- Cu2In2STe2Se (P1): PBEsol mean atomic volume 25.7 A^3/atom
- Nb2WRuC4 (P3m1): r²SCAN-L theoretical bandgap 0.00 eV
- 3R-AgGaO2: HSE06 lowest q = 0 optical phonon frequency ν_opt (minus sign if imaginary) 81.18 1/cm
- Rh3CuAl2 (P4/mmm): r2SCAN cell parameter a 2.967 angstrom, c 8.879 angstrom, density 9.052 g/cm^3, mean nearest-neighbour (NN) spacing 2.543 angstrom, mean Cu–neighbor distance (14 nearest neighbors) 2.742 angstrom
- RhCuAl6 (P4/mmm): rSCAN DOS near EF (about ±0.2 eV) 0.376 states/eV per atom
- ScInN2 (C2/m): PBEsol on HSE06 bands+SOC isotropic average of the electron mobility at room temperature 246.0 cm² V⁻¹ s⁻¹, longitudinal electron mobility (parallel to stress, 300 K) 171.7 cm² V⁻¹ s⁻¹, electron mobility μe at room temperature averaged over directions normal to the stress axis 283.1 cm² V⁻¹ s⁻¹
- Sr2AlO3H (I4mm), (110) plane strained biaxially by +3%: AM05 mean electronic dielectric constant ε∞ 3.812, static refractive index n(0) averaged over directions 1.952
- LaCdSi (I41md): r2SCAN E_f -0.56 eV per atom